{"formula": "amorphous In-Ga-Zn oxide (In:Ga:Zn = 2:1:2)", "case": "O atom (bonded to 2 In and 2 Zn; 3.00 Å from the defect) at an O vacancy (charge 0; the missing O was bonded to 3 In and 1 Ga; nearest metals Ga at 1.6 Å, In at 1.9 Å, In at 2.4 Å, In at 2.4 Å and Ga at 3.5 Å)", "xc": "r2SCAN meta-GGA", "remark": "such values missed their lab check; a learned potential made the glass", "¹⁷O C_Q [MHz]": -1.85, "ηQ": 0.58}
{"formula": "amorphous In-Ga-Zn oxide (In:Ga:Zn = 10:1:1)", "case": "In atom (bonded to 6 O; 3.84 Å from the defect) at an O vacancy holding one H (charge -1; as H on metal; the missing O was bonded to 4 In; nearest metals In at 1.7 Å, In at 1.9 Å, In at 2.2 Å, In at 3.1 Å and In at 3.7 Å)", "xc": "LAK on r2SCAN geometries", "remark": "such values missed their lab check, which had only other elements; a learned potential made the glass; it may ionize in a larger cell; metals trap two of the electrons, and in HSE06 such forms are almost never as stable as charge +1", "¹¹⁵In nuclear quadrupole coupling constant (C_Q) [MHz]": -136}
{"formula": "interstitial O in amorphous In-Ga-Zn-O with an In:Ga:Zn atomic ratio of 2:1:1", "case": "at a site where it rests at charge 0 as a peroxide ion, with O bonded to Ga at 1.87 Å, In at 2.22 Å, and O bonded to Zn at 2.12 Å, In at 2.13 Å, In at 2.50 Å", "xc": "HSE06 hybrid DFT", "remark": "a learned potential made the glass; not checked against measurements, and a related check on crystals missed; a single hole may be bound too weakly; one site in one model; includes a lasting rearrangement of the glass", "E_CBM - E(0/-) [eV]": 0.69, "E_CBM - E(-/2-) [eV]": 1.31, "acceptor ionization energy (0/-) [eV]": 1.77, "E(-/2-) - E_VBM [eV]": 1.15}
{"formula": "Ca and Ge co-doped wurtzite AlN (12.5% and 12.5% of cation sites, respectively)", "case": "stress-free, one quasi-random Al36Ca6Ge6N48 cell", "xc": "HSE06 hybrid DFT", "remark": "this method missed its lab check", "computed VBM–CBM gap (counting any defect levels) [eV]": 3.09}
{"formula": "the gas-phase dissociation PH2(OSiMe3) → PH2 + OSiMe3", "xc": "CCSD(T)//ωB97X-D3(BJ)", "remark": "not checked against measurements", "bond dissociation energy D_0 [eV]": 3.99}
{"formula": "gaseous InH2(NH3)", "case": "name: amminedihydridoindium", "xc": "ωB97M-V without VV10//ωB97X-D3(BJ)", "molecular dipole moment [D]": 4.56}
{"formula": "OH- and NH-terminated β-Si3N4(0001) (6.0 OH/nm², 6.0 NH/nm²)", "case": "H2O adsorbed on a full inhibitor layer of (dimethylamino)trimethylsilane (bound by SiMe3(NMe2) + H* → SiC3H9* + C2H7N; 2.0 per nm²), 1.50 nm² cell", "xc": "HSE06-D3(BJ)//r2SCAN+rVV10", "remark": "r2SCAN+rVV10 missed its lab check on layers' densities and losses; the slab has a lower form", "energy of molecular adsorption, with negative values meaning bound [eV]": -0.33}
{"formula": "c-silicon", "case": "boron at an interstitial site (B_i), charge -1, C1 but nearly Cs symmetry, local vibrational mode: the highest of 3", "xc": "r2SCAN meta-GGA", "mode kinetic energy fraction on the defect B": 0.83, "kinetic energy fraction of the mode localized on a Si neighbor at 1.94 Å from the defect B": 0.09, "kinetic energy fraction of the mode localized on a Si neighbor at 2.00 Å from the defect B": 0.06, "angular deviation from ⟨111⟩ of the motion of the boron atom in the defect [degrees]": 5}